Calculated properties

| formula | space group | system | functional | remark | result |
|---|---|---|---|---|---|
| Li3Tl2Br5 | C2/m | (010) surface, 8.3 Å film | HISS | - | EA 2.42 eV |
| Ag3Ga2AlSe6 | I-4 | Sn_Ga defect (site 2 of 3), 1 in 4 | r2SCAN meta-GGA | - | length of lattice vector a 6.032 angstrom; lattice parameter c 33.87 angstrom; ⟨d⟩ from the doped site to its 4 NNs 2.709 angstrom; ΔV/V (per-atom volumes) 3.557 % |
| MgHgS2 | Pmc21 | - | rSCAN | doubtful: it includes the strain energy of another functional's geometry | E_f -0.93 eV per atom |
| SiBi3S6 | Cmc21 | Sb substituting for Si, 1 in 4 | DFT (PBEsol) | - | DOS near EF (about ±0.4 eV) 0.136 states/eV per atom |
| CdPd3O4 | Pm-3n | Cd_i[0] defect, 32-atom cell | r2SCAN+rVV10 | - | DOS near EF (about ±0.4 eV) 0.213 states/eV per atom |
| In5P3Sb2 | C2 | (100) surface, 4.8 Å film | r2SCAN meta-GGA | - | WF 4.17 eV |
| HfSnSe2Te2 | P3m1 | - | DFT-LDA | - | DOS near EF (about ±0.4 eV) 0.246 states/eV per atom |
| Bi3As5Te6 | Pm | - | revTPSS | doubtful: it includes the strain energy of another functional's geometry | E_f -0.03 eV per atom |